First-principles data

Compound	System	Functional	Remark	Energy to release F to an interstitial site 5.5 Å into amorphous Al2O3, Fermi level at the CBM of amorphous HfO2 [eV]
missing O atom with F added, near the boundary of amorphous HfO2 on amorphous Al2O3	in the amorphous Al2O3, 1.9 Å away from interface 1	r²SCAN	one site in one model; not checked against measurements	-0.44